{"compound": "SnRhNiMn", "space_group": "F-43m", "method": "r2SCAN meta-GGA", "largest site-resolved magnetic moment [Bohr magnetons]": 3.96, "magnetic polarization J [T]": 0.99, "magnitude of the spin polarisation of the Fermi-level density of states [%]": 55, "magnetic energy difference ΔE = E_other − EFM (lowest-energy other order) [meV per magnetic atom]": 38, "experiment": "SnRhNiMn (L2_1 Heusler, Fm-3m): saturation moment per atom = 1.01 μB"}